{"compound": "Br3IrThY2", "space_group": "P21/m, monoclinic", "method": "PBEsol", "total magnetic moment per atom [μB per atom]": 0.00}
{"compound": "LiPd7", "space_group": "Fm-3m", "method": "r²SCAN", "remark": "the magnetic order is undecided", "total magnetic moment per atom [μB per atom]": 0.20}
{"compound": "ordered LuOI0.5Br0.5", "space_group": "P4/nmm, tetragonal", "method": "rev-vdW-DF2", "total magnetic moment per atom [μB per atom]": 0.00}
{"compound": "BaPdH2", "space_group": "I4/mcm", "method": "PBEsol", "total magnetic moment per atom [μB per atom]": 0.00}
{"compound": "AsSeZr", "space_group": "P4/nmm, tetragonal", "method": "r²SCAN", "total magnetic moment per atom [μB per atom]": 0.00}
{"compound": "Hg3K2Se", "space_group": "P-62m, hexagonal", "method": "r²SCAN", "total magnetic moment per atom [μB per atom]": 0.00}
{"compound": "Ge2InY5", "space_group": "Cmcm, orthorhombic", "method": "r²SCAN", "total magnetic moment per atom [μB per atom]": 0.00}
{"compound": "Na2CaGeO4", "space_group": "P213", "method": "r²SCAN", "total magnetic moment per atom [μB per atom]": 0.00}
{"compound": "MgPdTe", "space_group": "F-43m, cubic", "method": "r²SCAN", "total magnetic moment per atom [μB per atom]": 0.00}
{"compound": "Te2Th", "space_group": "Fm-3m, cubic", "method": "HSE06", "total magnetic moment per atom [μB per atom]": 0.00}
{"compound": "AlGeHSr", "space_group": "P3m1, trigonal", "method": "r²SCAN", "total magnetic moment per atom [μB per atom]": 0.00}
{"compound": "tetragonal F4PbSn", "method": "PBEsol", "total magnetic moment per atom [μB per atom]": 0.00}